DFT results

HISS run on 3C-SiC, Fe incorporated on the Si sublattice (FeSi), total spin moment of 3 μB in the +1 charge state and 4 μB in the 0 charge state (remark: such barriers missed their lab check, and real ones can be far lower) finished: nonradiative hole capture barrier in the Marcus approximation, charge state 0 before capture = 0.07 eV
HISS run on wurtzite AlN in P63mc, Hf on Al's site next to a vacancy of N, net spin 2 μB at charge 0 and 1 μB at charge -1 (remark: such barriers missed their lab check, and real ones can be far lower) finished: Eb (Marcus), electron capture, q = 0 = 0.35 eV
HSE run on alpha-Al2O3, interstitial W atom (W_i), total magnetic moment 1 μB for q = +3 and 2 μB for q = +2, metastable configuration at q = +3 (remark: one charge is never the lowest (negative U); the same atoms are lower as another defect; such barriers missed their lab check, and real ones can be far lower) finished: nonradiative hole capture barrier in the Marcus approximation, charge state +2 before capture = 0.90 eV
r²SCAN run on C in Fd-3m, As on C's site next to a vacancy of C, net spin 2 μB at charge +1 and 1 μB at charge 0 (remark: from an extrapolated curve; such barriers missed their lab check, and real ones can be far lower) finished: nonradiative hole capture barrier in the Marcus approximation, charge state 0 before capture = 0.15 eV
HSE run on β-Ga2O3, pair made of a Ga vacancy defect and F incorporated on the O sublattice (VGa–FO), Ga site with 4 O neighbours at a mean 1.84 Å and O site with 3 Ga neighbours at a mean 1.91 Å, magnetic moment 2 μ_B at q = 0 and 1 μ_B at q = -1 (remark: the carrier changes its orbital on the way; the host also self-traps holes; such barriers missed their lab check, and real ones can be far lower) finished: nonradiative hole capture barrier in the Marcus approximation, charge state -1 before capture = 0.00 eV
HISS run on zinc-blende GaAs in F-43m, #216, pair made of a Ga vacancy defect and Si incorporated on the As sublattice (VGa–SiAs), total spin moment of 0 μB in the -2 charge state and 1 μB in the -3 charge state (remark: the pair isn't bound at some charges; other motions may carry the capture; such barriers missed their lab check, and real ones can be far lower) finished: nonradiative hole capture barrier in the Marcus approximation, charge state -3 before capture = 1.71 eV
HSE run on monoclinic HfO2, pair made of Ta incorporated on the Hf sublattice and N incorporated on the O sublattice (TaHf–NO), O site type: 3 × Hf at mean 2.08 Å, spin polarization 0 μB at q = +2 and 1 μB at q = +1 (remark: one charge is never the lowest (negative U); a lower electronic state was found; the carrier changes its orbital on the way; one vibration describes it poorly; such barriers missed their lab check, and real ones can be far lower) finished: Eb (Marcus), electron capture, q = +2 = 0.14 eV
HSE run on wurtzite GaN in P63mc, Cd on Ga's site next to a vacancy of Ga, net spin 2 μB at charge +2 and 1 μB at charge +1 (remark: the same atoms are lower as another defect; the carrier changes its orbital on the way; such barriers missed their lab check, and real ones can be far lower) finished: Eb (Marcus), electron capture, q = +2 = 1.63 eV, height of the crossing point above the initial-state minimum in the configuration coordinate diagram, hole capture at q = +1 = 0.01 eV, nonradiative hole capture barrier in the Marcus approximation, charge state +1 before capture = 0.01 eV
DD-r²SCAN run on Si2N2O in Cmc21, Ni on Si's site, net spin 4 μB at charge 0 and 3 μB at charge -1 (remark: the spin is unsure; such barriers missed their lab check, and real ones can be far lower) finished: nonradiative hole capture barrier in the Marcus approximation, charge state -1 before capture = 0.24 eV
HSE run on diamond cubic Si in Fd-3m, As on Si's site next to interstitial Cl, net spin 1 μB at charge +1 and 0 μB at charge 0, in a metastable form at charge +1 (remark: it has rearranged away from the named sites; one charge is never the lowest (negative U); such barriers missed their lab check, and real ones can be far lower) finished: Eb (Marcus), electron capture, q = +1 = 0.40 eV, height of the crossing point above the initial-state minimum in the configuration coordinate diagram, hole capture at q = 0 = 0.01 eV, nonradiative hole capture barrier in the Marcus approximation, charge state 0 before capture = 0.01 eV
HISS run on low quartz (SiO2), pair made of C incorporated on the O sublattice and As incorporated on the Si sublattice (CO–AsSi), total spin moment of 0 μB in the +1 charge state and 1 μB in the 0 charge state (remark: it has rearranged away from the named sites; the same atoms are lower as another defect; such barriers missed their lab check, and real ones can be far lower) finished: Eb (Marcus), electron capture, q = +1 = 2.50 eV, height of the crossing point above the initial-state minimum in the configuration coordinate diagram, hole capture at q = 0 = 0.86 eV, nonradiative hole capture barrier in the Marcus approximation, charge state 0 before capture = 0.72 eV
HSE run on hexagonal La2O3, Ni incorporated on the La sublattice (NiLa), total spin moment of 3 μB in the 0 charge state and 2 μB in the -1 charge state (remark: the carrier changes its orbital on the way; the host also self-traps holes; such barriers missed their lab check, and real ones can be far lower) finished: nonradiative hole capture barrier in the Marcus approximation, charge state -1 before capture = 0.02 eV
r²SCAN run on rutile TiO2 in P4_2/mnm, #136, Tc incorporated on the Ti sublattice (TcTi), total spin moment of 1 μB in the +2 charge state and 2 μB in the +1 charge state (remark: depends on the cell's size; such barriers missed their lab check, and real ones can be far lower) finished: Eb (Marcus), electron capture, q = +2 = 0.11 eV
HISS run on cubic Y2O3, Ti incorporated on the Y sublattice (TiY), 6-coordinate Y site, mean Y–O bond length 2.28 Å, spin-only moments 1 μB (charge +2) and 0 μB (charge +1), charge +1 in a higher-lying local minimum (remark: from an extrapolated curve; such barriers missed their lab check, and real ones can be far lower) finished: Eb (Marcus), electron capture, q = +2 = 2.43 eV
HSE run on HfZrO4 in Pc, interstitial O, net spin 0 μB at charge +2 and 1 μB at charge +1, in a metastable form at charge +1 (remark: one charge is never the lowest (negative U); the carrier changes its orbital on the way; from an extrapolated curve; such barriers missed their lab check, and real ones can be far lower) finished: Eb (Marcus), electron capture, q = +2 = 0.06 eV
r²SCAN run on sphalerite ZnTe, Sb incorporated on the Zn sublattice (SbZn), total spin moment of 0 μB in the +1 charge state and 1 μB in the 0 charge state (remark: other motions may carry the capture; one vibration describes it poorly; such barriers missed their lab check, and real ones can be far lower) finished: nonradiative hole capture barrier in the Marcus approximation, charge state 0 before capture = 0.07 eV